Q: What does hybrid DFT (HSE06) give for Au4Cu3 (I4/mmm)?
A: The computed band gap is 0.00 eV.